Computed values

Formula	Space group	Theory	Lattice constant a [Å]	Unit-cell edge length b [Å]	c-axis length [Å]	ρ [g/cm³]	Mean NN distance [Å]	Mean nearest-neighbour (NN) distance of rubidium for a coordination number of 15 [Å]
Pd₃Rb₂Te₄	Fddd	DFT-PBE	6.909	11.99	28.91	5.552	2.940	4.005